Calculated properties

GaPd8Pt2 in #12 by DFT-r2SCAN → interband ε2 (3 eV) 10, interband ε2 (5 eV) 4.9
Hf6Se2Zn in #189 by DFT-r2SCAN → interband ε2 (0.5 eV) 41, interband ε2 (0.75 eV) 41, interband ε2 (1 eV) 43, interband ε2 (1.25 eV) 38, interband ε2 (1.5 eV) 35, interband ε2 (2 eV) 27
B6Ta2TiV2 in #65 by DFT-r2SCAN → interband ε2 (3 eV) 16, interband ε2 (5 eV) 11
AsB2Ta3 in #194 by DFT-r2SCAN → interband ε2 (0.5 eV) 56, interband ε2 (0.75 eV) 49, interband ε2 (1 eV) 39, interband ε2 (1.25 eV) 31, interband ε2 (1.5 eV) 23, interband ε2 (2 eV) 21
ScHf5P6 in C2/m by DFT-r2SCAN → interband ε2 (0.5 eV) 36, interband ε2 (0.75 eV) 14, interband ε2 (1 eV) 9.8, interband ε2 (1.25 eV) 7.4, interband ε2 (1.5 eV) 5.9, interband ε2 (2 eV) 7.3
Sr2Cu4Ge3Sb in P-4m2 by DFT-r2SCAN → interband ε2 (3 eV) 13, interband ε2 (5 eV) 7.3
AlMg2Sc in #63 by DFT-r2SCAN → interband ε2 (0.5 eV) 45, interband ε2 (0.75 eV) 39, interband ε2 (1 eV) 28, interband ε2 (1.25 eV) 34, interband ε2 (1.5 eV) 35, interband ε2 (2 eV) 21
Se3TeY4 in #194 by r2SCAN+rVV10 → interband ε2 (0.5 eV) 100, interband ε2 (0.75 eV) 43, interband ε2 (1 eV) 23, interband ε2 (1.25 eV) 27, interband ε2 (1.5 eV) 16, interband ε2 (2 eV) 3.9
Ga3Ti2V2 in #65 by DFT-r2SCAN → interband ε2 (0.5 eV) 67, interband ε2 (0.75 eV) 39, interband ε2 (1 eV) 32, interband ε2 (1.25 eV) 28, interband ε2 (1.5 eV) 27, interband ε2 (2 eV) 24
IrLa2Zn16 in #160 by DFT-r2SCAN → interband ε2 (0.5 eV) 120, interband ε2 (0.75 eV) 71, interband ε2 (1 eV) 54, interband ε2 (1.25 eV) 39, interband ε2 (1.5 eV) 31, interband ε2 (2 eV) 24
GeHf2Rh5 in #55 by DFT-r2SCAN → interband ε2 (0.5 eV) 41, interband ε2 (0.75 eV) 24, interband ε2 (1 eV) 27, interband ε2 (1.25 eV) 23, interband ε2 (1.5 eV) 22, interband ε2 (2 eV) 27
BaMg2Si2 in #129 by DFT-r2SCAN → interband ε2 (3 eV) 16, interband ε2 (5 eV) 6.3
RuScZn2 in #139 by DFT-r2SCAN → interband ε2 (0.5 eV) 7.7, interband ε2 (0.75 eV) 4.4, interband ε2 (1 eV) 4.0, interband ε2 (1.25 eV) 6.9, interband ε2 (1.5 eV) 13, interband ε2 (2 eV) 15
Ga6Mg4Pt7 in #229 by DFT-r2SCAN → interband ε2 (3 eV) 12, interband ε2 (5 eV) 6.9
V4Mn5Si in P4/mmm by DFT-r2SCAN → interband ε2 (0.5 eV) 49, interband ε2 (0.75 eV) 30, interband ε2 (1 eV) 27, interband ε2 (1.25 eV) 26, interband ε2 (1.5 eV) 23, interband ε2 (2 eV) 20
Mg3Sr4Zn in #123 by DFT-r2SCAN → interband ε2 (0.5 eV) 66, interband ε2 (0.75 eV) 25, interband ε2 (1 eV) 12, interband ε2 (1.25 eV) 10, interband ε2 (1.5 eV) 9.7, interband ε2 (2 eV) 11